DFT results

With r2SCAN, we obtain for a nearest-neighbor Si_Al–v_Al pair in wurtzite AlN [P6_3mc] (charge -1, C1 symmetry, atom: the defect's Si, with 4 N as neighbours) a highest single-atom vibrational wavenumber with all other atoms frozen of 634 cm^-1, an Einstein wavenumber along the intermediate principal axis (all other atoms fixed) of 525 cm^-1 and an Einstein wavenumber along the softest principal axis (all other atoms fixed) of 506 cm^-1.

With a collision-limit estimate on CCSD(T)//PBE0-D3(BJ), we obtain for the gas-phase reaction ZnMe(StBu) → ZnMe + StBu (remark: not checked against measurements) an upper-limit estimate of log10(k∞ / s⁻¹) at T = 200 °C of -20.8, an upper-limit estimate of log10(k∞ / s⁻¹) at T = 300 °C of -14.0 and an upper-limit estimate of log10(k∞ / s⁻¹) at T = 400 °C of -9.2.

With r²SCAN+rVV10, we obtain for tetrakis(tert-butoxo)hafnium adsorbed on bare C54-TiSi2(001) (1.57 nm² cell) (remark: the slab has a lower form) a d_min(O_molecule–Ti_surface) of 2.02 angstrom, a d_min(Hf_molecule–Si_surface) of 2.76 angstrom, a largest relative Hf–O bond length change (elongation) in the adsorbed molecule of 15 % and a net Bader charge of the adsorbed molecule of -0.50 e.

Calculations on SiCl2N(C(CH3)(NCH3))(CH3)* → SiClN(C(CH3)(NCH3))(CH3)* + Cl* on the Si-terminated NiSi2(111) surface with harmonic transition-state theory on rev-vdW-DF2 (remark: this method missed its lab check on barriers) yield a lg(k_fwd/s⁻¹) at 200 °C of 9.5, a lg(k_fwd/s⁻¹) at 300 °C of 10.0, a lg(k_fwd/s⁻¹) at 400 °C of 10.4 and a 300 °C reverse rate constant per site at unit coverages, log10(k/s⁻¹) of 7.3.

With r²SCAN on r²SCAN+rVV10 geometries, we obtain for an O atom (in OH; bonded to H, and to Ir of the surface) of reacted acetic acid (split into C2H3O (on Ir and O) and OH (on Ir)) on O-covered Ir(111) (0.25 ML, fcc sites, 2×2) (coverage 0.98 per nm²) (remark: other products may be lower) a ground-state QTAIM charge of O of -1.05 e, a Bader charge on O in the core-hole state, including the charge of the hole of -0.77 e and a change in adsorbate Bader electron population from the ground state to the core-hole state (overestimates electron transfer) of 0.58.

With PBE0-D3(BJ)//ωB97X-D3(BJ), we obtain for the reactant complex of the gas-phase protolysis InF3 + CH3OH → In(CH3O)F2 + HF (singlet) (remark: not checked against measurements) a H − H(separated reactants) at 298 K of -102.6 kJ/mol.

Calculations on the gas-phase ion-pair formation e⁻ + SiH(NH2)3 → Si(NH2)3⁺ + H⁻ + e⁻ with CCSD(T)//ωB97X-D3(BJ) (remark: not checked against measurements) yield a minimum energy thermochemically required for the reaction at 0 K of 8.70 eV.

Calculations on an In atom (bonded to 5 O at 2.10 to 2.21 Å) in amorphous In-Ga-Zn oxide (In:Ga:Zn = 5:1:3) (defect-free, quenched sample 2) with HSE06 on r²SCAN geometries (remark: such values missed their lab check, which had only other elements; a learned potential made the glass) yield a ¹¹⁵In quadrupolar coupling constant C_Q of -187 MHz.

With HSE06, we obtain for the P_Si defect in low quartz (SiO2) (net spin 1 μB at charge 0 and 0 μB at charge -1, in a metastable form at charge -1) (remark: one charge is never the lowest (negative U)) a charge-state transition level (-1/0) referenced to the VBM of 5.65 eV and a charge-state transition level (-1/0) under the CBM of 2.18 eV.

Calculations on the etch step (*Si)SiHF2 → *SiH + SiF2(g) (SiF2 leaving) on Si(111) with one H bonded to every outermost Si atom (1.15 nm² cell) with ωB97M-V//r²SCAN+rVV10 with a CCSD(T) cluster correction (remark: r2SCAN+rVV10 missed its lab check on barriers) yield an energy barrier of 2.45 eV and a reverse barrier from the adsorbed products of 0.93 eV.

With r²SCAN+rVV10//rev-vdW-DF2, we obtain for adsorbed RuCl2(CO) on Ru(0001) with preadsorbed I at 4.9 atoms/nm² (1.02 nm² cell) (remark: the same calculation in rev-vdW-DF2 missed its lab check on clean surfaces) a formation energy w.r.t. Ru(s) + CH4(g) + H2O(g) + HCl(g) + H2(g) of 0.08 eV.

With r²SCAN on HSE06 geometries, we obtain for Y on Al's site in α-Al2O3 [R-3c] (charge +1, spin 1/2, about C1 symmetry, nucleus: Y with 8 O at 2.06 to 3.07 Å, part of the defect, 4.19 Å from the atom with the most spin) (remark: the isotropic part lacks core polarization) an isotropic part of the ⁸⁹Y hyperfine tensor of -7.07 MHz and an axial component b of the ⁸⁹Y hyperfine tensor (where A∥ = a + 2b) of -3.81 MHz.

With r²SCAN-D4//ωB97X-D3(BJ), we obtain for gaseous RuF2Cl⁻ (quintet, anion of: chlorodifluororuthenium) an Eel(S = 1) − Eel(S = 2) of 0.21 eV.

Calculations on In,Ta-codoped polar orthorhombic Hf0.5Zr0.5O2 (Pca2₁) with 6.25% In and 6.25% Ta on the cation sites (stress-free, one quasi-random Hf14Zr14In2Ta2O64 cell) with LDA (remark: not checked against measurements) yield a Hill-averaged bulk modulus of 225 GPa and an isotropic aggregate shear modulus, (GV + GR)/2 of 111 GPa.

Calculations on the gas-phase reaction Li(MeCp) → Li + MeCp with a collision-limit estimate on ωB97M(2)//PBE0-D3(BJ) (remark: not checked against measurements) yield an upper-limit estimate of log10(k∞ / s⁻¹) at T = 200 °C of -20.5, an upper-limit estimate of log10(k∞ / s⁻¹) at T = 300 °C of -13.9 and an upper-limit estimate of log10(k∞ / s⁻¹) at T = 400 °C of -9.3.

With scalar-relativistic ωB97M-V, we obtain for the Zn + Sr system (two neutral atoms in free space) (lowest electronic state found, head-on collision, by centre-of-mass energy) (remark: not checked against measurements) a classical turning point at 1000 eV of 0.606 angstrom and a classical turning point at 3000 eV of 0.4215 angstrom.

Calculations on Hf/N-terminated HfN(100) with adsorbed N2 with RPBE//rev-vdW-DF2 (remark: the same calculation in rev-vdW-DF2 missed its lab check; the program warned about an electronic state) yield an adsorption energy, with more negative values meaning stronger binding of -0.34 eV and a formation energy relative to NH3(g) and H2(g) of 1.27 eV.

With rev-vdW-DF2, we obtain for a single P_Si defect 1.9 Å beneath the Si-terminated PtSi(011) surface (axes b < a < c) a perpendicular height of phosphorus measured from the outermost atoms of the clean surface of -1.80 angstrom, a deviation of the phosphorus atom from the regular lattice position of 0.06 angstrom, a minimum P–Pt interatomic distance of 2.42 angstrom, a minimum P–Si interatomic distance of 2.79 angstrom, a Bader net atomic charge Q(P) of 0.12 e and a maximum displacement of the host atoms of 0.08 angstrom.

With PBEsol, we obtain for the Σ9 (111)/(-1-15)[1-10] asymmetric tilt grain boundary in rock-salt MgO (remark: not checked against measurements) a grain boundary formation energy of 2.273 J m⁻².

Calculations on an O atom (bonded to 2 Si at 1.63 to 1.66 Å with an angle of 133°; 1.2 Å into the Si from the interface) in a stack of SiO2/Si(001) (model 4) with PBEsol ΔSCF on HSE06 geometries (remark: atoms' shifts narrowly missed their lab check; one small model of the interface; includes this model's interface dipole) yield an O 1s CLS vs. mean BE inside a-SiO2 of -1.30 eV, a ΔEB(O 1s, initial state) relative to the amorphous SiO2 interior mean of 0.14 eV and a ΔBE(O 1s) from final-state screening (vs. a-SiO2 interior average) of -1.44 eV.

Calculations on the C_Si defect in zinc blende SiGe (an ordered alloy, in its lowest form at each charge) with DD-r²SCAN (remark: the same atoms are lower as another defect; not checked against measurements) yield a one third of the trace of the isotropic elastic dipole tensor, Tr(P)/3, in the 0 charge state (positive if the defect expands the lattice) of -12.0 eV.

With PBEsol on rescaled r²SCAN geometries, we obtain for H bound to the Al vacancy in Ta2AlC [P6_3/mmc] (H next to 3 Ta) (remark: not checked against measurements) an Eb of interstitial H to the vacancy (no ZPE, Eb > 0 for attraction) of 1.16 eV and a H–vacancy binding energy (relative to interstitial H, positive for attraction, with r2SCAN ZPE correction) of 1.11 eV.

Calculations on an In atom (neighbours O at 2.01, 2.11, 2.20, 2.22 and 2.30 Å; nearest metal Ga at 3.13 Å; 4.67 Å from the defect) at an O vacancy (charge +1; the missing O was bonded to 1 In, 1 Ga and 1 Zn; nearest metals Ga at 1.9 Å, Zn at 2.3 Å, In at 2.5 Å, Zn at 3.2 Å and In at 3.4 Å) in a-InGaZnO4 with HSE06 on r²SCAN geometries (remark: a learned potential made the glass; it may ionize in a larger cell; this form is never the stable one in HSE06) yield a s contribution to the local spin moment in the PAW sphere of 0.006 electrons, a p-electron spin moment of the atom within its PAW sphere of 0.003 electrons and a spin-up minus spin-down d occupation in the atom's PAW sphere of 0.001 electrons.

With detailed balance with unit sticking on optB88-vdW//rev-vdW-DF2, we obtain for CHCOH on the (211) surface of rhodium (remark: the same calculation in rev-vdW-DF2 missed its lab check on binding energies) a common logarithm of the desorption rate coefficient k_des in s⁻¹ at 200 °C of -20.0, a common logarithm of the desorption rate coefficient k_des in s⁻¹ at 300 °C of -13.3 and a common logarithm of the desorption rate coefficient k_des in s⁻¹ at 400 °C of -8.7.